{"compound": "tetragonal (P42/nmc) phase of ZrO2 with cation-site Sc on 6.25% of cation sites and anion-site H on 3.12% of anion sites", "system": "cell and ions relaxed to zero stress, single Zr30Sc2O62H2 SQS cell", "method": "r2SCAN+rVV10", "CN_eff(H)": 2.5, "mean bond distance of H to its bonded neighbours [Å]": 2.128}
{"compound": "tetragonal (P42/nmc) phase of HfO2 with cation-site Sc on 6.25% of cation sites and anion-site H on 3.12% of anion sites", "system": "cell and ions relaxed to zero stress, single Hf30Sc2O62H2 SQS cell", "method": "r2SCAN+rVV10", "CN_eff(H)": 2.1, "mean bond distance of H to its bonded neighbours [Å]": 2.038}
{"compound": "antipolar orthorhombic ZrO2 (Pbca) with 6.25% of the cations replaced by Y and 3.12% of the anions by H", "system": "cell and ions relaxed to zero stress, single Zr30Y2O62H2 SQS cell", "method": "r2SCAN+rVV10", "CN_eff(H)": 3.0, "mean bond distance of H to its bonded neighbours [Å]": 2.171}